First-principles data

With B3LYP-D4/C-PCM, we obtain for the third transition state in the aqueous cleavage of the Si-Si bond of Si(GeH3)(SiH3)(OH)-SiH3 (a cluster model of SiGe) by HF2⁻ (3 further explicit waters, etchant at 1 mol/L, associative path; at this point: 2 H transfers) a Si–Si distance to the leaving group of 4.126 Å and a magnitude of the imaginary wavenumber of 326 cm⁻¹.
With B3LYP-D4/C-PCM, we obtain for the first transition state in the aqueous oxidation of the Si-Si bond of SiH2-Si on an edge of a ten-atom cage cut from silicon and capped with H, as on a (100) face (a cluster model of silicon) by HO2⁻ (3 further explicit waters, etchant at 1 mol/L, multistep oxidation; at this point: Si-O forms) a Si–Si distance to the leaving group of 2.389 Å, a magnitude of the imaginary wavenumber of 78 cm⁻¹, an interatomic distance r(Si-O) for the developing bond of 2.495 Å and an angle between the incoming and leaving groups at the reaction center of 174 °.
Calculations on the first transition state in the aqueous oxidation of the Si-Si bond of SiF2-Si on an edge of a ten-atom cage cut from silicon and capped with H, as on a (100) face (a cluster model of silicon) by H2O2 (3 further explicit waters, etchant at 1 mol/L, multistep oxidation; at this point: Si-O forms and H transfer) with B3LYP-D4/C-PCM yield a Si–Si distance to the leaving group of 2.362 Å, a magnitude of the imaginary wavenumber of 347 cm⁻¹, an interatomic distance r(Si-O) for the developing bond of 2.006 Å and an angle between the incoming and leaving groups at the reaction center of 85 °.
With B3LYP-D4/C-PCM, we obtain for the third intermediate in the aqueous cleavage of the Si-Si bond of SiH(NH2)2-SiH3 (a cluster model of silicon-rich nitride) by HF2⁻ (3 further explicit waters, etchant at 1 mol/L, associative path; at this point: with the bond broken and a new group on the center) a Si–Si distance to the leaving group of 4.459 Å.